Nb5Se2 in I4/mmm, sheet, 2 layers
functional: HSE06+D3(BJ)
calculated band-gap energy: 0.00 eV

TiNb2Ru3 intermetallic in P4/mmm, (110) slab, film 8.6 angstroms in thickness
functional: GGA-PBEsol
calculated band-gap energy: 0.00 eV